{"formula": "rubidium lanthanum osmium oxide (Rb2LaOsO6)", "sg": "No. 225", "case": "(110) surface, 12.1 Å slab", "xc": "HSE12s", "remark": "doubtful: it includes the strain energy of another functional's geometry", "surface energy [J/m²]": 0.70}
{"formula": "strontium lanthanum fluoride (Sr2LaF8)", "sg": "No. 71", "case": "(001) surface, 18.2 Å slab", "xc": "HSE06", "remark": "doubtful: it includes the strain energy of another functional's geometry", "surface energy [J/m²]": 0.61}
{"formula": "lanthanum nickel silicide (La2Ni3Si2)", "sg": "No. 12", "case": "(001) surface, 11.9 Å slab", "xc": "HSE06", "remark": "doubtful: it includes the strain energy of another functional's geometry", "surface energy [J/m²]": 1.30}
{"formula": "intermetallic Pt7Ni2(11-20) surface", "sg": "No. 162", "case": "7.1 Å slab", "xc": "EAM (force field)", "surface energy [J/m²]": 2.50}